Simulation summary

formula; space group; functional; density of electronic states g(E) within roughly 0.4 eV on either side of the Fermi level [states/eV per atom]
orthorhombic NbW2CN2; #38; WC; 0.300